Computed values

Formula, Symmetry, Case, Theory, Remark, Result
4H-SiC, -, "defect pair of a fluorine interstitial defect and substitutional magnesium on the silicon site, 4H polytype, charge 0, spin 1/2, on the quasi-cubic site of Si, about Cs symmetry, nucleus: C with 4 Si at 1.87 to 1.90 Å, 2.8 Å from the atom with the most spin, mean of 2 alike", DD-PBE0 on HSE06 geometries, -, isotropic ¹³C hyperfine coupling constant 11.7 MHz; ¹³C anisotropic hyperfine parameter b (A∥ = a + 2b) 5.73 MHz; Voronoi spin population of the atom 0.049 electrons
C, "Fd-3m, no. 227", "substitutional gold, charge -2, spin 1/2, about Cs symmetry, nucleus: C with 3 C at 1.48 to 1.49 Å and 1 Au at 1.92 Å, with the most spin", r²SCAN on HSE06 geometries, in a test radical the isotropic part was over 25% off the all-electron value, isotropic ¹³C hyperfine coupling constant 75.5 MHz; ¹³C anisotropic hyperfine parameter b (A∥ = a + 2b) 41.3 MHz